Simulation summary

1. KF (Fm-3m), +3.6% biaxial strain in the (111) plane: PBE ΔE vs. the undeformed cell 6.657 meV per atom, average in-plane normal stress (+ tensile, − compressive) 1.628 GPa
2. ZrPtSe3Te, nanosheet, +1% biaxial strain in its plane: PBEsol ΔE vs. the undeformed cell 1.396 meV per atom, avg. in-plane σ2D (tension > 0) 0.705 N/m
3. Ga2PAs (P3m1), +1.6% biaxial strain in the (0001) plane: MACE-MPA-0+D3(BJ) (machine-learned potential) ΔE vs. the undeformed cell 5.789 meV per atom, average in-plane normal stress (+ tensile, − compressive) 2.622 GPa
4. In4Al3P3As4 (No. 160), +1% biaxial strain in the (0001) plane, other dimensions held: PBE ΔE vs. the undeformed cell 2.353 meV per atom, average in-plane normal stress (+ tensile, − compressive) 1.421 GPa
5. rock-salt TiN, +0.75% biaxial strain in the (110) plane: MEAM (force field) ΔE vs. the undeformed cell 2.154 meV per atom, average in-plane normal stress (+ tensile, − compressive) 4.758 GPa
6. NaFeO2 (C2/m), +1.5% biaxial strain in the (001) plane, other dimensions held: PET-OMat-S (machine-learned potential) ΔE vs. the undeformed cell 4.927 meV per atom, average in-plane normal stress (+ tensile, − compressive) 4.619 GPa
7. LiLaV2O7 (No. 119), +1% uniaxial strain along [110]: PBEsol ΔE vs. the undeformed cell 0.796 meV per atom, uniaxial stress σ (positive in tension) 1.984 GPa
8. BaCu2S2 (No. 139), +2% uniaxial strain along [100]: PBE+D3 ΔE vs. the undeformed cell 2.708 meV per atom, uniaxial stress σ (positive in tension) 2.260 GPa
9. beta-Ga2O3 (No. 12), +3% uniaxial strain along [010]: GFN1-xTB (tight binding) ΔE vs. the undeformed cell 4.403 meV per atom, uniaxial stress σ (positive in tension) 4.074 GPa
10. TiMoN2 (No. 187), +2% biaxial strain in the (0001) plane: CHGNet 0.3.0 (machine-learned potential) ΔE vs. the undeformed cell 9.634 meV per atom, average in-plane normal stress (+ tensile, − compressive) 7.341 GPa
11. Mn2STe (R3m), +0.75% shear strain between [0001] and [11-20]: SevenNet-l3i5 (machine-learned potential) ΔE vs. the undeformed cell 0.050 meV per atom, shearing stress (τ) 0.081 GPa
12. TiFe3Co2 (Cmmm), -1% biaxial strain in the (010) plane: PET-OMat-S (machine-learned potential) ΔE vs. the undeformed cell 2.162 meV per atom, average in-plane normal stress (+ tensile, − compressive) -2.963 GPa
13. Bi4Te3SSe2 (No. 6), -3% uniaxial strain along [001], other dimensions held: PET-MAD-S 1.6+D3(BJ) (machine-learned potential) ΔE vs. the undeformed cell 3.791 meV per atom, uniaxial stress σ (positive in tension) -1.392 GPa
14. SnGe3Si2N8 (No. 6), +3.6% biaxial strain in the (001) plane: r2SCAN ΔE vs. the undeformed cell 25.64 meV per atom, average in-plane normal stress (+ tensile, − compressive) 9.204 GPa
15. GeBi2S2Te2, nanosheet, +3.2% uniaxial strain in its plane, at right angles to a shortest lattice vector: PBE ΔE vs. the undeformed cell 3.935 meV per atom, uniaxial stress (tension positive) 1.836 N/m
16. TiSiO4 (Cmmm), -2.25% biaxial strain in the (010) plane, other dimensions held: PET-OMat-S (machine-learned potential) ΔE vs. the undeformed cell 23.34 meV per atom, average in-plane normal stress (+ tensile, − compressive) -18.70 GPa
17. Sn2GeSiO8 (No. 10), -3% biaxial strain in the (001) plane: PBEsol ΔE vs. the undeformed cell 19.11 meV per atom, average in-plane normal stress (+ tensile, − compressive) -9.594 GPa
18. WMo (No. 65), +1% biaxial strain in the (100) plane: vdW-DF-cx (remark: doubtful: it includes the strain energy of another functional's geometry) ΔE vs. the undeformed cell 4.890 meV per atom
19. HfS3, nanosheet, +2.4% biaxial strain in its plane: MACE-MPA-0+D3(BJ) (machine-learned potential) ΔE vs. the undeformed cell 9.813 meV per atom, avg. in-plane σ2D (tension > 0) 2.724 N/m
20. GeSiCSn (No. 8), -1.5% biaxial strain in the (001) plane: PET-MAD-S 1.6 (machine-learned potential) ΔE vs. the undeformed cell 4.486 meV per atom, average in-plane normal stress (+ tensile, − compressive) -2.696 GPa
21. FeCo4Ni (No. 156), +1% biaxial strain in the (0001) plane: SevenNet-0 (machine-learned potential) ΔE vs. the undeformed cell 1.720 meV per atom, average in-plane normal stress (+ tensile, − compressive) 2.556 GPa
22. fergusonite YNbO4, -2.4% uniaxial strain along [100], other dimensions held: MACE-MPA-0+D3(BJ) (machine-learned potential) ΔE vs. the undeformed cell 5.781 meV per atom, uniaxial stress σ (positive in tension) -6.366 GPa
23. HfGe2Si3N8 (No. 6), +0.8% biaxial strain in the (100) plane: PBEsol ΔE vs. the undeformed cell 1.383 meV per atom, average in-plane normal stress (+ tensile, − compressive) 2.257 GPa
24. rock-salt LaP (Fm-3m), -1.2% biaxial strain in the (001) plane: PBEsol ΔE vs. the undeformed cell 4.991 meV per atom, average in-plane normal stress (+ tensile, − compressive) -2.456 GPa
25. GaAlN2 (No. 156), -2.25% uniaxial strain along [11-20]: LDA ΔE vs. the undeformed cell 5.637 meV per atom, uniaxial stress σ (positive in tension) -7.470 GPa
26. trigonal Se (P3221), -0.8% biaxial strain in the (10-10) plane: PET-OMat-S+D3(BJ) (machine-learned potential) ΔE vs. the undeformed cell 0.378 meV per atom, average in-plane normal stress (+ tensile, − compressive) -0.336 GPa
27. beta-Si3N4 (No. 176), +1.6% biaxial strain in the (0001) plane: PBE+D3 ΔE vs. the undeformed cell 9.035 meV per atom, average in-plane normal stress (+ tensile, − compressive) 8.414 GPa
28. AgIn3 (No. 139), -1% biaxial strain in the (001) plane: MACE-MPA-0 (machine-learned potential) ΔE vs. the undeformed cell 0.604 meV per atom, average in-plane normal stress (+ tensile, − compressive) -0.399 GPa
29. stannite Cu2CdSnS4 (I-42m), -1.2% biaxial strain in the (001) plane: PBEsol ΔE vs. the undeformed cell 1.533 meV per atom, average in-plane normal stress (+ tensile, − compressive) -0.916 GPa
30. ZrTiO4 (No. 31), +1.6% biaxial strain in the (010) plane, other dimensions held: rigid-ion Morse (force field) ΔE vs. the undeformed cell 8.150 meV per atom, average in-plane normal stress (+ tensile, − compressive) 4.056 GPa
31. hcp Cu, -2.4% biaxial strain in the (11-20) plane: PET-OMat-S (machine-learned potential) ΔE vs. the undeformed cell 7.986 meV per atom, average in-plane normal stress (+ tensile, − compressive) -4.041 GPa
32. Nb2AsP3 (Cm), -1.5% uniaxial strain along [001]: MACE-MPA-0 (machine-learned potential) ΔE vs. the undeformed cell 2.268 meV per atom, uniaxial stress σ (positive in tension) -2.879 GPa